compound	space group	theory	remark	magnetization M [μ_B/atom]	measured
α-sodium iridate	-	revTPSS	-	0.2	-
C15 HfV₂	-	r²SCAN+D3	-	0.3	-
chromium tetraphosphide	C2/c, no. 15	r²SCAN	in its own antiferromagnetic order	0.0	-
gadolinium orthoferrite (GdFeO₃)	-	r²SCAN+D4	in its own antiferromagnetic order	0.0	saturation moment per atom 0.0098 μB (orthoferrite, in a saturating field, weak ferromagnetic moment of canted antiferromagnet)
Ce3Pd3Bi4	I-43d	r²SCAN+D4	in its own antiferromagnetic order	0.0	-
iron pyroborate	P1̄, no. 2	r²SCAN+U	in its own antiferromagnetic order	0.0	-
CeCo₃B₂	P6/mmm, no. 191	BLYP	-	0.0	-
CaCuP₂O₇	P2₁/c, no. 14	LDA	in its own antiferromagnetic order	0.0	-